DFT results

Ba4AgPd2O6Br2 (I4/mmm) | r2SCAN+rVV10 | magnetization M 0.00 μB per atom
Sm2Ta2O7Cl2 (C2/m) | r2SCAN | G-modulus 64 GPa | Young's modulus 167 GPa
tantalum pentoxide (#12) | r2SCAN | density ρ 8.26 g/cm3 | energy relative to competing phases 35 meV atom⁻¹ | cohesive energy (E<sub>coh</sub>) 7.36 eV atom⁻¹ [lab value: Ta2O5 (phase not stated): density = 8.2 g/cm³ (printed as specific gravity), cohesive energy = 7.16 eV per atom (atomization enthalpy at 298 K, from measured heats, thermochemical cycle)]
CaYPt<sub>2</sub>Sb<sub>2</sub> (#115) | r2SCAN | cell volume per atom 24.0 A^3/atom
InGaI<sub>3</sub>(111) (#14) | r2SCAN+rVV10 | specific surface energy 0.21 J/m^2
lithium auride (#225) | r2SCAN | density ρ 9.40 g/cm3 | energy relative to competing phases 270 meV atom⁻¹ | cohesive energy (E<sub>coh</sub>) 2.75 eV atom⁻¹ | N(E<sub>F</sub>) 0.01 per eV per atom
Al<sub>2</sub>TiSe<sub>4</sub> (#164) | r2SCAN+rVV10 | density ρ 4.20 g/cm3 | energy relative to competing phases 53 meV atom⁻¹ | cohesive energy (E<sub>coh</sub>) 4.36 eV atom⁻¹ | N(E<sub>F</sub>) 0.05 per eV per atom
Ca2BiRu2O7 (Cmc21) | r2SCAN+rVV10 | G-modulus 53 GPa | Young's modulus 145 GPa